* clean Co(0001) surface, surface Co atom (bonded to 9 Co, and to S of the adsorbate; 0.1 Å above the adsorbate-free surface's top heavy atom; one of 3 alike) beside reacted COS (split into CO (on Co) and S (on Co)), adsorption density 1.19 nm⁻²: r2SCAN ΔSCF on r2SCAN+rVV10 geometries (remark: its lab check passed, but had no case like this; its calibration, in a metal, may not carry over; other products may be lower; about the mean of a spin-split line) Co 2p3/2 binding energy (referenced to the Fermi level, calibrated to one measured line) 778.33 eV
* clean Cu(111) surface, Co atom (in C11H10Co2O5; bonded to 4 C, and to 3 Cu of the surface) of the adsorbed product of the step CCTBA → CO* + C11H10Co2O5* (CCTBA dissociates at its Co-C bond), adsorption density 1.14 nm⁻²: PBEsol ΔSCF on r2SCAN+rVV10 geometries (remark: its lab check passed, but had no case like this; its calibration, in a metal, may not carry over; the product may have lower forms; less sure for a transition metal in a compound) Co 2p3/2 binding energy (referenced to the Fermi level, calibrated to one measured line) 779.30 eV